Calculated properties

Q: What does HSE06 give for Na2TeBr3Cl3 (Cm, no. 8)?
A: The volume is 32.4 Å³ per atom.

Task: estimate the PET-MAD-S 1.6 (machine-learned potential) result for Ga2BN2P (Imm2, no. 44) (-1% uniaxial strain along [001]).
Answer: volume 11.5 Å³ per atom

Q: What does r2SCAN give for PdAuIn2 (P-3m1, no. 164) (-1.5% biaxial strain in the (0001) plane)?
A: The lowest optical phonon at the zone centre (negative if imaginary) is 93.18 cm⁻¹.

Q: What does r2SCAN+D3(BJ) give for SrAg2Te2 (I4/mmm, no. 139)?
A: The computed smallest direct gap is 1.027 eV.